Crystal & Space group & System & Method & Remark & Result \\
\hline
α-quartz SiO2 & - & complex formed by Si-site Zr and Si-site As, total spin moment of 0 μB in the +1 charge state and 1 μB in the 0 charge state & DD-r2SCAN & one charge is never the lowest (negative U); one vibration describes it poorly; such barriers missed their lab check, and real ones can be far lower & classical capture barrier from the configuration-coordinate curves (hole capture at charge 0) 1.45 eV; Marcus capture barrier (hole capture at charge 0) 0.63 eV \\
InGaZnO4 (indium gallium zinc oxide) & #10 & complex formed by O-site N and Zn-site Li, cation-ordered cell, O site with 2 Ga + 2 Zn neighbours and average bond length 2.03 Å, M = 1 μB at charge +1, M = 0 μB at charge 0 & r²SCAN & one charge is never the lowest (negative U); the spin is unsure; such barriers missed their lab check, and real ones can be far lower & classical capture barrier from the configuration-coordinate curves (electron capture at charge +1) 0.00 eV \\